monoclinic KLiTiSe3 in C2/c, monoclinic was studied in r2SCAN+rVV10 shifted to the HSE06 gap, where its theoretical excess of the optical onset over the energy gap equals 0.03 eV, its threshold energy for direct absorption of 10 per micrometer equals 2.11 eV, its optical absorption coefficient for vertical transitions at a wavelength of 589 nm equals 9.9 per μm and its photovoltaic efficiency limit of a 0.5 μm film from direct optical transitions equals 30.2 %.

Within r²SCAN, rhombohedral Tl4Ba3O9 in R3, rhombohedral is found to have an energy above hull (E_hull) of 57 meV/atom, a crystal binding energy relative to isolated atoms of 4.07 eV/atom, a ρ of 8.39 g/cm^3 and an energy of formation including the spin-orbit interaction of -1.547 eV/atom.